First-principles data

HSE06 run on InSiS3 (P1) finished: calculated minimum vertical gap between the valence and conduction bands = 3.57 eV, calculated SOC-corrected band gap = 3.50 eV
r²SCAN run on Mo5Ta6Hf (Immm, No. 71) finished: average volume per atom = 17 A^3/atom
r²SCAN run on Ca2ScTaO6 (P21/c) finished: mass per unit volume = 5.48 g/cm^3, energy relative to competing phases = -31 meV per atom, crystal binding energy relative to isolated atoms = 6.82 eV per atom
r2SCAN with independent particles and HSE06's gap run on BaTi2O5 (Cmcm), gap: HSE06, wavelength: 589, thickness: 500 finished: difference in optical absorption threshold between polarizations = 0.43 eV, linear absorption coefficient at a wavelength of 589 nm = 0.00 per μm, maximum theoretical power conversion efficiency (PCE) of a solar absorber layer 500 nm thick = 0.2 %, independent-particle electronic dielectric constant = 4.95, Abbe number = 19.5
HSE06 run on CuK2P (Cmcm, No. 63) finished: calculated band gap = 1.9 eV
HSE06 run on WLu6O12 (R-3, No. 148) finished: calculated band gap = 4.3 eV
HSE06 run on In5LiS8 (F-43m, No. 216) finished: average volume per atom = 22 A^3/atom
r2SCAN+U, quasi-harmonic to first order run on NiO (Fm-3m) finished: mean linear thermal expansivity α (r2SCAN+U, T = 300 K) = 9.8 ppm/K, average linear CTE (300–1000 K, r2SCAN+U) = 11.3 ppm/K, average Grüneisen parameter at 300 K (r2SCAN+U) = 1.66, r2SCAN+U thermal pressure coefficient at 300 K = 6.03 MPa/K; vs experiment: linear thermal expansion coefficient 14 10⁻⁶/K; NiO (trigonal, R-3m): Grüneisen parameter 1.391 (single crystal, 296 K, ultrasonic pulse)
r²SCAN run on SrCsP (P4/nmm, No. 129) finished: bulk modulus B_0 = 21 GPa
r2SCAN+rVV10, from the optical spectrum run on HgY4Te3 (R-3m, No. 166) finished: plasma frequency of the conduction electrons = 3.43 eV
r²SCAN run on ErAu2In (Fm-3m) finished: mass per unit volume = 13.69 g/cm^3, energy relative to competing phases = -10 meV per atom, DOS at the Fermi level = 0.39 per eV per atom
r²SCAN run on PdRh3La6 (P21/m, No. 11) finished: width of the spectral range with hyperbolic behavior = 0.00 eV, chroma = 2, lightness L* = 74, colour coordinate a* = 2, CIE 1976 colour parameter b* = 0.0, lowest principal plasma energy = 1.80 eV
r2SCAN+rVV10, from the Fermi surface run on SnIn2Rh2 (P-3m1, No. 164) finished: mean plasma energy ħω_p = 5.41 eV
r²SCAN run on wurtzite zinc sulfide (P63mc, No. 186) finished: mass per unit volume = 4.13 g/cm^3, energy relative to competing phases = -597 meV per atom, crystal binding energy relative to isolated atoms = 3.19 eV per atom; vs experiment: density 4.09 g/cm³ (wurtzite 2H, X-ray density); ZnS (phase not stated): cohesive energy 602 kJ/mol, or 3.12 eV per atom (heats of formation)
HSE06 run on WO3 (Pbcm) finished: magnetization M = 0.0 Bohr magnetons per atom
r²SCAN run on MnNb2B2 (P4/mbm, No. 127) finished: formation energy from the elements = -0.6 eV per atom
HSE06 run on Bi3LuO6 (R-3, No. 148) finished: average volume per atom = 17 A^3/atom
perturbation theory (r2SCAN) run on Cu2ZnSiSe2S2 (Pc), temperature: 600, bands: hse06, carriers: electrons, doping: 19 finished: electronic dielectric constant supplied to AMSET = 7.3
r2SCAN+rVV10 run on CdTbRbTe3 (Cmcm, No. 63), (041) surface finished: specific surface energy = 0.4 J m-2
r2SCAN, from the optical spectrum run on Ga5CdO8 (F-43m, No. 216) finished: plasma frequency of the conduction electrons = 2.88 eV
r2SCAN's bands fitted to HSE06's (with spin-orbit coupling) run on BeCu2GeTe4 (I-4, No. 82) finished: electronic band gap used (HSE06 hybrid functional, spin-orbit effects included) = 0.52 eV
G0W0 from r2SCAN (with r2SCAN's spin-orbit coupling added) run on KRbP3 (Fmmm, No. 69) finished: calculated G0W0+SOC direct band gap = 1.97 eV, lowest direct bandgap relative to the fundamental bandgap (one-shot GW with spin-orbit interaction) = 0.00 eV
r²SCAN run on ordered Hf0.75Zr2.25O (R32, No. 155), (11-20) surface finished: specific surface energy = 1.9 J m-2
r2SCAN+rVV10 run on ZrBi (Cmcm), (010) surface finished: E_vac − E_F = 4.4 eV
r2SCAN+rVV10 run on ordered Mg0.5Cd0.25Zn0.25Se (I-42m, No. 121), (103) surface finished: specific surface energy = 0.7 J m-2
AMSET without the carriers' screening of phonons (r2SCAN's bands fitted to HSE06's, with spin-orbit coupling) run on Be2CdSe3 (Cmc21, No. 36), temperature: 900, bands: hse06, carriers: electrons, doping: 19 finished: AMSET-predicted Seebeck coefficient α at 900 K for 10¹⁹ cm⁻³ electron doping = -287 uV/K, n-type PF_max at 900 K calculated with AMSET = 4.1 μW/(cm K²), n-type PF_max at 900 K (AMSET, best axis) = 5.2 μW/(cm K²), ratio of the maximum n-type power factor along the best axis to the worst-axis power factor at the same carrier concentration (AMSET, 900 K) = 2.1, peak dimensionless figure of merit for electron carriers at 900 K with an assumed phonon thermal conductivity κ_ph = 0.30
r2SCAN+rVV10 run on Ti3CBi (Pm-3m, No. 221) finished: formation energy from the elements = -0.5 eV per atom
r2SCAN, harmonic run on Ca5ZnO6 (C2/m), element: Zn finished: r2SCAN wavenumber of the lowest Γ-point optical phonon (negative when imaginary) = 46 cm^-1, highest Γ-point phonon frequency without LO-TO splitting (r2SCAN) = 499 cm^-1, lowest wavenumber of the cell-doubling phonons calculated with r2SCAN (negative if imaginary) = 30 cm^-1, r²SCAN minimum phonon frequency (negative if imaginary, otherwise set to 0) = 0 cm^-1, maximum phonon frequency (r2SCAN) = 575 cm^-1, mean phonon wavenumber at the r²SCAN level = 285 cm^-1
anisotropic Eliashberg theory in r2SCAN run on Nb3Sc2Ge3 (Amm2, No. 38) finished: anisotropic Migdal–Eliashberg critical temperature T_c (r²SCAN, SOC-corrected where applicable) = 0.2 K
r²SCAN run on Y2SbSe (R-3m, No. 166) finished: formation energy from the elements = -1.7 eV per atom
r²SCAN run on Al4V2Zr (I4/mmm, No. 139) finished: mass per unit volume = 4.44 g/cm^3, energy relative to competing phases = -35 meV per atom, DOS at the Fermi level = 0.26 per eV per atom
r²SCAN run on Cu7Zr2 (C2/m, No. 12) finished: ratio of the second-largest to the largest principal plasma energy = 0.84, flat-surface solar absorptance = 37 %, daylight transmittance at a film thickness of 10 nm = 26 %, −Re(ε)/Im(ε) at a wavelength of 633 nm = 0.40, reflectance R at λ = 633 nm = 60 %, reflectance difference between polarizations at 633 nm = 14 points